| compound | space group | functional | shear modulus [GPa] | Young's modulus [GPa] |
|---|---|---|---|---|
| Hg₃Zn₄Se₇ | No. 173 | DFT (r2SCAN) | 21 | 57 |
| TiW₂Tc | No. 216 | DFT (r2SCAN) | 114 | 301 |
| Li₂SmScFe₂H₁₂ | No. 122 | DFT (r2SCAN) | 53 | 131 |
| Fe₆Ga₂GeAsTe₆ | No. 156 | DFT (r2SCAN) | 13 | 34 |
| Sr₄La₄Al₇ReO₂₄ | No. 215 | DFT (r2SCAN) | 123 | 303 |
| Mg₈AlO | No. 164 | DFT (r2SCAN) | 31 | 76 |
| In₄GeTe₅ | No. 87 | r2SCAN+rVV10 | 19 | 50 |
| Zn₂AuAlTe₄ | No. 121 | DFT (r2SCAN) | 23 | 60 |
| PdSi₁₂As₆ | No. 148 | DFT (r2SCAN) | 30 | 78 |
| TiV₆O₈F₆ | No. 12 | DFT (r2SCAN) | 38 | 104 |
| Cu₅AgBe₃Al | No. 99 | DFT (r2SCAN) | 72 | 186 |
| KIr₂O₄ | No. 11 | DFT (r2SCAN) | 34 | 91 |
| Na₂BiSbS₄ | No. 11 | DFT (r2SCAN) | 25 | 61 |
| SnBrF | No. 33 | DFT (r2SCAN) | 8 | 19 |
| PdSiSe | No. 198 | r2SCAN+rVV10 | 64.3 | 165 |
| TiSn2O4 | Pbam | r2SCAN+rVV10 | 23.3 | 62.8 |